Simulation summary

| formula | symmetry | system | method | remark | result |
|---|---|---|---|---|---|
| Li8Ta2O9 | P-1 | Dy on Li's site, site 2i at 0.29 0.63 0.05 | r²SCAN with HSE06 band edges | further charges may be stable | photoluminescence linewidth at 300 K for recombination of a valence-band hole with the defect in charge state +1 0.72 eV |
| rhombohedral BaTiO3 | R3m | La on Ba's site | DFT-HSE06 | further charges may be stable | photoluminescence linewidth at 300 K for recombination of a valence-band hole with the defect in charge state 0 0.67 eV |
| Rb₂AgAs₃Se₆ | No. 14 | missing Ag atom | r²SCAN+rVV10 with HSE06 band edges | further charges may be stable | emission bandwidth at 300 K for electron capture by a center of charge 0 0.39 eV |
| K₃(SeO₄)F | No. 140 | Sm replacing K, Wyckoff site 8h, x = 0.19, y = 0.69, z = 0 | r²SCAN with HSE06 band edges | further charges may be stable | photoluminescence linewidth at 300 K for recombination of a valence-band hole with the defect in charge state 0 0.73 eV |
| CdPtGeO5 | C2/c | F on O's site, site 4e at 0 0.09 0.25 | r²SCAN with HSE06 band edges | - | photoluminescence linewidth at 300 K for recombination of a valence-band hole with the defect in charge state 0 0.49 eV |
| Al₇BN₈ | No. 8 | Ta replacing Al, site 4b, x/a = 0.34, y/b = 0.24, z/c = 0.17 | r²SCAN with HSE06 band edges | - | photoluminescence linewidth at 300 K for recombination of a valence-band hole with the defect in charge state +1 0.70 eV |
| ZnInGaO4 | R3m | Ba on In's site | r²SCAN with HSE06 band edges | further charges may be stable | emission bandwidth at 300 K for electron capture by a center of charge 0 0.51 eV |
| AgCuCdSiTe₄ | No. 82 | In replacing Cd | r²SCAN+rVV10 with HSE06 band edges | - | photoluminescence linewidth at 300 K for recombination of a valence-band hole with the defect in charge state 0 0.25 eV |